Calculated properties

mBJ predicts that a silver dopant on an indium site in indium niobate [No. 13] (25% Ag) has a maximum spin magnetic moment on a single atom of 0.797 Bohr magnetons.
HISS predicts that the double perovskite Ca2FeOsO6(0 1 0) surface [No. 14] (11.0 Å film) has a maximum spin magnetic moment on a single atom of 4.207 Bohr magnetons.
r²SCAN gives the molybdenum dioxide(1 1 1) surface [No. 225] (8.5 Å film) a maximum spin magnetic moment on a single atom of 1.431 Bohr magnetons.
r²SCAN gives a mercury dopant on a thallium site (site 1 of 2) in AcYTl2Se4 [No. 10] (1 in 8) a maximum spin magnetic moment on a single atom of 0.376 Bohr magnetons.
GGA-PBEsol predicts that V2CdCl6 [No. 12] (remark: not the ground state) has a maximum spin magnetic moment on a single atom of 3.119 Bohr magnetons.
vdW-DF gives ilmenite-type sodium manganese trichloride a maximum spin magnetic moment on a single atom of 4.495 Bohr magnetons.
r2SCAN+D3(BJ) gives the Cs2MoOCl5(1 0 0) surface [No. 107] (3.6 Å film) a maximum spin magnetic moment on a single atom of 0.467 Bohr magnetons.
HSE gives the PdNiF2(11-20) surface [No. 166] (4.3 Å film) a maximum spin magnetic moment on a single atom of 1.757 Bohr magnetons.